Relaxed structures from a DFT study of interstitial O near the interface of SiO2 on 4H-SiC(1-100)

They can include metastable forms and reference structures, such as a clean host or a free molecule. Learned potentials proposed many of the starting structures, and made any amorphous part.

A periodic cell (C160H8O139Si224, charge +2), relaxed in HSE06:
531
Lattice="12.3112 10.0772 0 -12.3112 10.0772 0 -0.1149 0.7693 25.09" pbc="T T T"
Si -4.68 5.157 0.195
Si 4.507 5.271 0.174
C 7.748 7.023 0.2
C -4.543 7.06 0.207
C -7.699 7.186 0.152
C 1.495 7.173 0.246
C 4.6 7.181 0.167
H -9.274 10.03 0.181
H 3.039 10.022 0.177
Si 4.547 15.347 0.168
C 1.497 17.248 0.25
Si 1.477 5.283 0.327
Si 1.523 15.359 0.287
Si -1.559 5.134 0.365
C -1.564 7.025 0.372
C -3.081 14.477 0.494
C -1.623 17.266 0.464
C -6.219 14.644 1.026
C -0.054 14.613 1.024
Si 3.028 2.778 1.124
C -3.155 4.534 1.141
Si -9.23 7.761 1.141
Si -6.137 7.765 1.058
Si 3.052 7.758 1.14
Si 6.139 7.77 1.064
Si -3.115 12.679 1.123
Si -6.214 12.756 1.125
Si 6.095 12.768 1.143
Si 3.037 12.857 1.119
C 6.078 14.651 1.058
Si -0.019 2.646 1.175
Si -3.125 2.694 1.242
C -0.009 4.528 1.191
C 3.036 4.67 1.195
Si -3.092 7.733 1.212
Si -0.027 7.747 1.19
C -9.266 9.627 1.203
C -3.115 9.63 1.179
C -0.072 9.632 1.197
C 3.045 9.627 1.202
C -6.14 9.654 1.162
C 6.163 9.65 1.172
C 9.162 9.661 1.233
Si 0.002 12.68 1.15
C 3.043 14.75 1.179
Si 0.049 17.841 1.24
C -0.093 19.701 1.219
Si 9.093 7.79 1.295
O -2.802 15.413 1.506
C 1.529 2.08 2.035
Si -7.711 10.279 2.028
Si 1.502 10.262 2.047
Si 4.586 10.28 2.035
C -7.752 12.177 1.997
C -4.654 12.184 2.038
C 1.534 12.165 2.024
C 4.551 12.178 2.006
C -1.568 2.077 2.087
Si -10.797 10.271 2.066
Si -4.638 10.26 2.084
Si -1.586 10.252 2.094
Si 7.634 10.291 2.127
Si 10.713 10.269 2.136
C -1.572 12.174 2.052
C 7.628 12.173 2.077
Si -6.199 5.22 2.879
Si -3.127 5.209 2.927
Si 6.135 5.236 2.858
C -6.159 7.119 2.854
C -0.02 7.101 2.947
C 3.059 7.141 2.924
C 6.164 7.133 2.86
Si -0.067 15.285 2.899
Si 3.047 15.331 2.943
C 3.058 17.218 2.92
Si -0.023 5.201 2.96
Si 3.055 5.254 2.954
C -3.098 7.103 2.958
C -0.036 17.184 2.962
Si -3.069 15.456 3.146
C -3.104 17.31 3.075
Si 1.522 2.714 3.823
C -4.668 4.601 3.806
C -1.579 4.594 3.823
C 1.523 4.601 3.844
C 4.611 4.609 3.791
Si -4.642 7.738 3.814
Si -1.558 7.732 3.842
Si 1.516 7.748 3.831
Si -7.698 7.757 3.788
Si 4.602 7.761 3.793
C -10.806 9.638 3.832
C -7.709 9.646 3.804
C -4.635 9.632 3.838
C -1.573 9.626 3.848
C 1.5 9.639 3.822
C 4.593 9.649 3.812
Si -7.727 12.794 3.791
Si -4.632 12.795 3.813
Si -1.575 12.788 3.835
Si 1.509 12.788 3.811
Si 4.567 12.796 3.801
Si 7.647 12.796 3.841
C -4.632 14.696 3.779
C 1.486 14.681 3.792
C 4.581 14.685 3.8
Si 1.53 17.829 3.843
Si -1.565 2.711 3.85
Si 7.633 7.8 3.877
C 7.649 9.666 3.88
C 10.751 9.661 3.889
C -1.558 14.683 3.862
Si -1.543 17.876 3.901
Si -0.014 0.21 4.746
C -0.018 2.098 4.716
Si -9.251 10.269 4.705
Si -6.177 10.274 4.703
Si -3.103 10.263 4.732
Si -0.03 10.265 4.722
Si 3.043 10.268 4.704
Si 6.106 10.291 4.732
C -9.254 12.165 4.692
C -6.178 12.173 4.669
C -3.105 12.165 4.708
C -0.033 12.167 4.696
C 3.037 12.166 4.692
C 6.103 12.176 4.695
C 9.199 12.173 4.723
Si 9.199 10.285 4.761
Si -4.651 5.235 5.59
Si -1.572 5.232 5.603
Si 1.51 5.232 5.621
Si 4.596 5.235 5.579
C -7.711 7.13 5.569
C -4.641 7.127 5.586
C -1.561 7.122 5.609
C 1.514 7.126 5.609
C 4.602 7.131 5.574
C 7.662 7.131 5.617
Si -4.65 15.318 5.605
Si -1.544 15.314 5.643
Si 1.5 15.308 5.6
Si 4.589 15.311 5.581
C -1.553 17.206 5.638
C 1.512 17.201 5.609
Si -3.103 2.718 6.5
Si -0.03 2.719 6.492
C -3.106 4.605 6.482
C -0.039 4.606 6.498
C 3.061 4.603 6.487
Si -9.246 7.748 6.485
Si -3.101 7.75 6.49
Si -0.029 7.748 6.505
Si 3.059 7.748 6.487
Si -6.175 7.754 6.471
Si 6.124 7.757 6.495
C -9.26 9.637 6.476
C -6.175 9.643 6.471
C -3.096 9.64 6.496
C -0.03 9.637 6.492
C 3.046 9.637 6.478
C 6.125 9.643 6.491
C 9.213 9.643 6.515
Si -9.262 12.79 6.469
Si -6.179 12.786 6.45
Si -3.098 12.79 6.491
Si -0.033 12.786 6.483
Si 3.039 12.788 6.468
Si 6.12 12.794 6.465
C -6.185 14.675 6.457
C -3.099 14.684 6.482
C -0.026 14.676 6.509
C 3.047 14.679 6.475
C 6.119 14.68 6.461
Si -3.102 17.835 6.514
Si -0.019 17.832 6.525
C -0.023 19.718 6.507
C -7.715 12.162 7.314
C -4.643 12.165 7.343
C 1.496 12.16 7.349
C 4.583 12.163 7.321
C -1.559 2.098 7.394
C 1.504 2.088 7.353
Si -10.796 10.272 7.382
Si -7.716 10.267 7.351
Si -4.636 10.271 7.367
Si -1.559 10.272 7.394
Si 1.506 10.266 7.376
Si 4.583 10.269 7.362
Si 7.667 10.275 7.382
Si 10.755 10.278 7.406
C -1.56 12.172 7.387
C 7.661 12.167 7.351
C -6.166 7.125 8.235
Si -6.187 15.309 8.235
Si 6.122 15.31 8.231
Si -3.102 5.237 8.264
Si -0.049 5.233 8.284
Si 3.057 5.229 8.281
C -3.099 7.129 8.261
C -0.037 7.125 8.285
C 3.063 7.123 8.269
C 6.142 7.122 8.251
Si -3.1 15.314 8.271
Si -0.04 15.309 8.293
Si 3.052 15.305 8.274
C -3.099 17.206 8.277
C -0.032 17.202 8.296
C 3.063 17.2 8.263
Si 1.491 2.704 9.126
C -4.656 4.602 9.089
C 1.492 4.594 9.144
Si -7.687 7.738 9.136
Si -4.634 7.755 9.144
C -7.711 9.622 9.111
C -4.628 9.641 9.133
C 4.595 9.621 9.121
C 7.68 9.64 9.146
Si -7.714 12.787 9.073
Si -4.645 12.791 9.117
Si 1.487 12.778 9.123
Si 4.591 12.789 9.076
Si 7.663 12.793 9.122
C -4.654 14.679 9.091
C 1.495 14.668 9.146
Si -1.557 2.72 9.187
C -1.583 4.611 9.208
C 4.611 4.599 9.159
Si 1.513 7.747 9.155
Si 4.62 7.738 9.15
Si -1.58 7.754 9.181
Si 7.674 7.756 9.161
C -10.805 9.635 9.153
C -1.554 9.643 9.167
C 1.501 9.634 9.151
C 10.76 9.644 9.177
Si -1.557 12.795 9.182
C -1.58 14.688 9.207
C 4.606 14.677 9.155
Si -1.578 17.833 9.193
Si 1.519 17.827 9.157
C -9.254 12.129 9.901
C 3.052 12.127 9.902
C -6.199 12.153 9.946
C 6.107 12.153 9.949
Si -9.245 10.233 10.004
Si 3.059 10.231 10.007
Si -6.179 10.27 9.984
Si -3.093 10.28 10.04
Si 6.127 10.27 9.994
Si 9.218 10.281 10.047
C -3.114 12.163 10.009
C 9.196 12.163 10.014
C -0.011 2.102 10.101
Si -0.024 10.273 10.082
C -0.014 12.177 10.098
Si -0.017 20.353 10.086
Si -4.663 5.24 10.838
Si -4.662 15.317 10.842
Si 1.482 5.237 10.915
C -7.644 7.118 10.916
C -4.63 7.139 10.922
C 1.517 7.128 10.93
C 4.668 7.118 10.931
C 7.681 7.138 10.939
Si 1.487 15.315 10.914
C 1.522 17.206 10.928
Si 4.65 5.224 10.977
Si -1.595 5.261 11.017
C -1.601 7.154 10.984
Si -1.593 15.338 11.017
Si 4.648 15.302 10.97
C -1.6 17.232 10.993
Si -9.272 12.779 11.601
Si 3.036 12.78 11.601
C 3.035 4.589 11.732
C -6.17 9.682 11.746
Si -6.241 12.756 11.702
Si 6.066 12.759 11.703
C 3.037 14.668 11.732
C -3.193 4.569 11.778
Si 3.11 7.699 11.771
Si -6.135 7.809 11.815
Si -0.034 7.76 11.809
Si 6.178 7.811 11.839
C -9.231 9.572 11.782
C 3.074 9.571 11.784
C -3.089 9.701 11.826
C 6.139 9.684 11.757
C 9.222 9.701 11.832
Si -3.101 12.766 11.784
Si 9.21 12.768 11.788
C -6.103 14.629 11.845
C -3.191 14.645 11.776
C 6.206 14.632 11.841
Si -0.027 17.841 11.807
Si 3.115 17.777 11.766
Si -0.011 2.753 11.919
C -0.047 4.648 11.92
Si -3.138 7.825 11.86
C -0.021 9.626 11.876
Si -0.012 12.832 11.915
C -0.042 14.727 11.914
Si -3.137 17.903 11.876
C -0.012 19.705 11.88
C 1.618 2.053 12.644
Si -7.714 10.282 12.638
Si 4.59 10.285 12.643
C 1.614 12.132 12.64
C -7.794 12.172 12.577
C -4.706 12.201 12.624
C 4.514 12.173 12.578
C 7.603 12.206 12.623
C -1.574 2.088 12.706
Si -10.732 10.224 12.684
Si 1.568 10.226 12.676
Si -4.662 10.334 12.66
Si 7.649 10.341 12.663
C -1.574 12.168 12.701
Si -1.55 10.296 12.785
Si 10.766 10.293 12.784
O -3.622 4.946 13.129
O -3.618 15.028 13.126
O 3.282 6.923 13.22
O 3.288 17.003 13.215
O -0.092 7.091 13.305
O -0.077 17.175 13.302
Si 2.987 5.334 13.439
O -5.928 7.5 13.439
Si 2.991 15.415 13.437
O 6.395 7.521 13.47
O -3.342 7.567 13.487
Si -5.155 14.527 13.508
Si 7.149 14.528 13.508
O -3.337 17.656 13.507
Si 0.076 5.497 13.614
Si 0.085 15.581 13.602
H -1.641 2.48 13.73
H -1.642 12.559 13.725
O 2.125 2.53 13.922
O 2.119 12.606 13.92
O -4.994 12.916 13.86
O 7.309 12.917 13.86
H -7.671 9.828 14.042
H 4.626 9.833 14.047
Si -8.547 12.856 14.112
Si 3.758 12.858 14.112
O 1.562 5.25 14.179
O -10.554 9.718 14.213
O -4.704 9.721 14.171
O 1.724 9.716 14.202
O 7.615 9.745 14.18
O 1.566 15.33 14.177
O 4 4.403 14.311
Si -4.658 8.094 14.313
Si 7.668 8.121 14.34
O 10.827 9.811 14.35
O 3.997 14.481 14.312
O -1.493 9.84 14.36
O -5.691 5.117 14.845
O -0.914 5.052 14.811
O -0.919 15.144 14.786
O -5.672 15.198 14.847
O -8.113 12.157 15.476
O 4.188 12.162 15.477
Si 1.757 9.005 15.646
O 2.789 7.749 15.731
O 2.827 17.816 15.74
Si 1.794 19.072 15.655
O -4.665 7.801 15.901
O 7.693 7.872 15.943
O 0.234 8.531 15.946
Si -1.135 9.405 15.884
O 0.27 18.588 15.936
Si -1.082 19.484 15.869
Si -0.975 14.734 16.346
Si -0.96 4.675 16.384
O 5.066 6.413 16.443
O -1.292 13.15 16.437
Si -6.216 15.24 16.363
Si 6.117 15.222 16.376
O -1.3 3.1 16.532
O -7.217 6.398 16.495
O -2.361 8.648 16.581
O -2.292 18.762 16.632
O 2.284 10.107 16.722
O 11.586 10.708 16.733
Si -8.311 7.514 16.846
Si 3.979 7.529 16.819
O -10.004 10.086 16.752
O -0.829 10.672 16.821
Si -8.103 12.901 16.911
Si 4.196 12.91 16.912
O -6.824 13.862 16.947
O 5.483 13.854 16.957
O 2.958 3.828 17.102
O 0.473 4.927 17.132
O -2.157 5.462 17.108
O -7.67 9.006 17.121
O 4.619 9.022 17.098
O 2.949 13.919 17.107
O 0.44 14.982 17.13
O -2.196 15.499 17.055
O -4.856 5.216 17.229
Si -3.811 8.324 17.211
Si 8.57 8.356 17.255
O -4.908 15.377 17.252
Si -0.601 2.007 17.493
Si -0.627 12.096 17.465
Si -8.704 10.137 17.727
Si 3.578 10.151 17.702
O 0.923 12.478 17.709
O 0.925 2.437 17.788
Si 1.545 3.931 17.85
Si 1.52 13.978 17.828
O -4.541 9.607 17.935
O -8.108 11.633 17.924
O 4.18 11.639 17.922
Si -3.502 5.514 18.001
O 7.919 9.643 18.05
Si -3.515 15.6 17.976
O 3.244 7.102 18.205
O 3.239 17.181 18.227
O -3.658 7.121 18.321
O -3.591 17.203 18.334
O -1.288 12.234 18.929
O -1.284 1.955 18.954
O -3.444 14.428 19.116
O -3.413 4.352 19.154
O -9.113 9.589 19.202
O 3.142 9.601 19.165
O 1.83 4.372 19.377
O 1.776 14.382 19.374
Si 3.268 8.026 19.532
Si -4.315 10.174 19.463
Si -8.959 8.012 19.562
O -2.746 9.779 19.624
Si 8.012 10.195 19.595
O -4.452 11.837 19.719
O 7.917 11.852 19.826
O 9.485 9.658 20.024
O -7.482 7.748 20.142
O 4.718 7.791 20.196
Si -3.798 13.29 20.24
Si 8.581 13.326 20.326
O 2.015 7.614 20.427
O -0.661 8.155 20.38
O -0.539 18.244 20.355
Si -1.018 2.121 20.542
O -5.31 9.302 20.453
O 6.9 9.363 20.49
Si -1.072 12.248 20.529
O 2.137 17.687 20.534
Si -1.675 9.377 20.755
Si 1.201 4.339 20.86
Si 1.199 14.39 20.873
Si -1.547 19.395 20.916
O 0.217 3.06 20.962
Si 6.037 8.088 21.047
O 0.145 13.177 21.046
O -2.376 2.794 21.095
O 0.366 5.722 21.07
O 6.928 6.717 21.09
Si 0.572 7.331 21.071
Si -6.198 8.056 21.06
O -0.826 10.733 21.054
O -2.466 12.878 21.073
O 0.421 15.81 21.095
Si 0.662 17.411 21.096
O 11.544 10.711 21.164
O -5.375 6.67 21.263
O -4.658 14.206 21.329
O 7.802 14.25 21.447
O 2.438 14.184 21.938
O 2.413 4.138 21.952
O -2.663 8.974 21.962
Si -4.691 15.668 22.014
Si -4.506 5.637 22.171
O -2.182 18.802 22.311
O -3.067 6.412 22.363
O -3.189 16.331 22.369
O -6.825 8.354 22.519
O 0.627 7.875 22.581
O 5.524 8.282 22.567
O 0.59 17.96 22.622
Si -2.937 7.874 23.076
O 2.948 8.936 23.117
O -9.379 8.96 23.127
Si -2.98 17.728 23.117
Si 2.716 4.5 23.495
Si 2.776 14.57 23.47
H -1.151 14.972 23.475
O -5.322 15.613 23.513
Si 1.417 8.766 23.644
Si -7.833 8.927 23.61
Si 4.48 8.902 23.619
O -4.99 5.457 23.724
O -11.564 10.281 23.72
O 0.789 10.283 23.692
O 4.98 10.464 23.739
Si 1.418 18.867 23.659
O 4.057 5.421 23.761
O -7.365 10.493 23.753
O -4.683 10.902 23.85
O 4.124 15.472 23.752
O 1.433 5.402 23.926
O -4.303 8.221 23.929
O -1.805 10.862 23.886
O 7.643 10.953 23.89
O 1.513 15.529 23.869
H -1.619 5.479 24.047
O 8.113 8.272 23.967
O 10.475 10.852 23.97
O -1.663 8.095 24.058
O -1.804 17.293 24.442
Si -0.338 1.027 24.596
O 2.85 3.256 24.572
Si -0.326 11.068 24.559
Si -6.142 11.175 24.553
Si -3.244 11.169 24.569
Si 6.162 11.186 24.568
Si 9.051 11.267 24.646
O 2.85 13.341 24.564
O -6.322 12.79 24.737
O -3.222 12.791 24.733
O -0.117 2.635 24.786
O -0.118 12.701 24.755
O 5.956 12.792 24.758
O 9.094 12.881 24.836
Si -1.49 15.454 24.81
Si -4.915 15.97 25.052
